{"formula": "Sc₂Zr₂Ag", "sg": "I4/mmm, No. 139", "xc": "r2SCAN+D3(BJ)-ATM", "DOS near EF (about ±0.4 eV) [states/eV per atom]": 1.163}
{"formula": "Sr₂Pd₃CuZn₄", "sg": "P4̄m2, No. 115", "case": "Al_{Zn} center (site 1 of 3), 12.5% Al doping", "xc": "r²SCAN", "DOS near EF (about ±0.4 eV) [states/eV per atom]": 0.416}
{"formula": "Mg₃Zr₂", "sg": "R3̄m, No. 166", "case": "Cd_{Mg} center (next to 9 Mg and 3 Zr), 8.33% Cd doping", "xc": "r²SCAN", "DOS near EF (about ±0.4 eV) [states/eV per atom]": 0.702}
{"formula": "AuAl", "sg": "Pnma, No. 62", "case": "Ga_{Au} center, 6.25% Ga doping", "xc": "GGA-PBEsol", "remark": "doubtful: the cells may differ in a second way, such as a distortion that only some of them made, so their differences needn't come from the stated change", "DOS near EF (about ±0.4 eV) [states/eV per atom]": 0.221}
{"formula": "4H(b)-tantalum diselenide", "case": "Au_{Ta} center (site 1 of 2), 6.25% Au doping", "xc": "r2SCAN+D3(BJ)", "remark": "doubtful: the cells may differ in a second way, such as a distortion that only some of them made, so their differences needn't come from the stated change", "DOS near EF (about ±0.4 eV) [states/eV per atom]": 0.512}
{"formula": "YPd7Si2", "sg": "I4/mmm", "xc": "r²SCAN", "DOS near EF (about ±0.4 eV) [states/eV per atom]": 0.290}
{"formula": "ScTiAl₆", "sg": "P4/mmm, No. 123", "case": "Cd_{Al} center (next to 8 Al, 2 Sc and 2 Ti), site fraction 1/24", "xc": "DFT-LDA", "DOS near EF (about ±0.4 eV) [states/eV per atom]": 0.409}
{"formula": "Sr₆AuN", "sg": "C2/m, No. 12", "xc": "HSE", "DOS near EF (about ±0.4 eV) [states/eV per atom]": 0.616}
{"formula": "TaNb₄C₅", "sg": "R3̄m, No. 166", "xc": "HISS", "DOS near EF (about ±0.4 eV) [states/eV per atom]": 0.280}
{"formula": "TiPdZnAl", "sg": "F4̄3m, No. 216", "case": "Ti_{Pd} (q = 0) center, 32 atoms per supercell", "xc": "r²SCAN", "DOS near EF (about ±0.4 eV) [states/eV per atom]": 0.460}
{"formula": "NiGaSnSiO₆", "sg": "R3, No. 146", "xc": "GGA-PBEsol", "DOS near EF (about ±0.4 eV) [states/eV per atom]": 0.341, "near-EF spin polarization [%]": -64.10, "highest spin magnetic moment among all atomic sites [Bohr magnetons]": 1.348}
{"formula": "NbVFe₂", "sg": "P4/mmm, No. 123", "case": "Ti_{V} center, site fraction 1/8", "xc": "r²SCAN", "remark": "doubtful", "DOS near EF (about ±0.4 eV) [states/eV per atom]": 0.820, "near-EF spin polarization [%]": 19.37, "total magnetization of the cell [Bohr magnetons]": 18.36, "highest spin magnetic moment among all atomic sites [Bohr magnetons]": 2.308}
{"formula": "Pt₅GeP", "sg": "P4/mmm, No. 123", "xc": "r2SCAN+SOC", "DOS near EF (about ±0.4 eV) [states/eV per atom]": 0.431}
{"formula": "MgCuSnS4", "sg": "Imma", "case": "Zn substituting for Mg, 1 in 4", "xc": "WC", "DOS near EF (about ±0.4 eV) [states/eV per atom]": 0.624}
{"formula": "GaAl₃PSb₃", "sg": "R3m, No. 160", "case": "P_{Al} (q = 0) center (site 2 of 3), 32 atoms per supercell", "xc": "r²SCAN", "DOS near EF (about ±0.4 eV) [states/eV per atom]": 0.100}
{"formula": "Ta₃Sn", "sg": "Pm3̄n, No. 223", "xc": "TM", "DOS near EF (about ±0.4 eV) [states/eV per atom]": 0.980}
{"formula": "TiSi (titanium monosilicide)", "sg": "Cmmm, No. 65", "xc": "r²SCAN", "DOS near EF (about ±0.4 eV) [states/eV per atom]": 0.546}
{"formula": "ScRuGa₅", "sg": "P4/mmm, No. 123", "case": "Oᵢ (q = 0) center, 28 atoms per supercell", "xc": "r²SCAN", "DOS near EF (about ±0.4 eV) [states/eV per atom]": 0.335}
{"formula": "Hf₂ZrTi₃In₂", "sg": "Fmmm, No. 69", "xc": "r²SCAN", "DOS near EF (about ±0.4 eV) [states/eV per atom]": 1.055, "mixing energy relative to HfTi₂In and HfZr₂In in the P4/mmm structure [meV per atom]": 16.38}
{"formula": "Zr2Pd3Te10", "sg": "P-1", "case": "neutral Pd-on-Te antisite (site 1 of 5), 30-atom cell", "xc": "MS-B86bl", "DOS near EF (about ±0.4 eV) [states/eV per atom]": 0.421}
{"formula": "hexagonal cuprous phosphide", "case": "Sn_{P} center, site fraction 1/6", "xc": "SG4", "DOS near EF (about ±0.4 eV) [states/eV per atom]": 0.191}
{"formula": "BaMgAg₂In₂", "sg": "P3̄m1, No. 164", "xc": "MS-PBEl", "DOS near EF (about ±0.4 eV) [states/eV per atom]": 0.461}
{"formula": "Zr₆RhAs₂", "sg": "P31m, No. 157", "xc": "optB88-vdW", "DOS near EF (about ±0.4 eV) [states/eV per atom]": 0.854}
{"formula": "ZrTa₂N₄", "sg": "Cmcm, No. 63", "case": "Ta_{Zr} (q = 0) center, 42 atoms per supercell", "xc": "r²SCAN", "DOS near EF (about ±0.4 eV) [states/eV per atom]": 0.297}
{"formula": "Cr3Si-type trimolybdenum silicide", "case": "Ag_{Mo} center, site fraction 1/24", "xc": "r²SCAN", "remark": "doubtful: the average over energy may be far from the value at the Fermi level itself, and can even change the other way", "DOS near EF (about ±0.4 eV) [states/eV per atom]": 0.496}
{"formula": "Ta₄B₃Sn", "sg": "P6₃/mmc, No. 194", "xc": "GGA-PBEsol", "DOS near EF (about ±0.4 eV) [states/eV per atom]": 0.256}
{"formula": "Co₃Pd", "sg": "P4/mmm, No. 123", "xc": "GGA-PBEsol", "DOS near EF (about ±0.4 eV) [states/eV per atom]": 1.096, "near-EF spin polarization [%]": -65.51, "highest spin magnetic moment among all atomic sites [Bohr magnetons]": 1.791}
{"formula": "La₄SnAsS₂", "sg": "P2/m, No. 10", "case": "Hᵢ (q = 0) center, 32 atoms per supercell", "xc": "r²SCAN", "DOS near EF (about ±0.4 eV) [states/eV per atom]": 0.296}
{"formula": "Mg2Rh5CoB2", "sg": "P4/mbm", "xc": "optPBE-vdW", "DOS near EF (about ±0.4 eV) [states/eV per atom]": 0.582, "near-EF spin polarization [%]": -34.66, "highest spin magnetic moment among all atomic sites [Bohr magnetons]": 2.002}
{"formula": "weberite-type Ag₂Te₂O₇", "case": "substitutional vanadium impurity at the tellurium site (site 2 of 2), site fraction 1/8", "xc": "TM", "DOS near EF (about ±0.4 eV) [states/eV per atom]": 0.345}
{"formula": "MgPt₂Ga", "sg": "P6₃/mmc, No. 194", "case": "Mg_{Ga} (q = 0) center, 32 atoms per supercell", "xc": "HSE", "DOS near EF (about ±0.4 eV) [states/eV per atom]": 0.316}
{"formula": "V₃Au₂", "sg": "I4/mmm, No. 139", "case": "v_{Au} (q = 0) center, 25 atoms per supercell", "xc": "GGA-PBEsol", "DOS near EF (about ±0.4 eV) [states/eV per atom]": 0.841}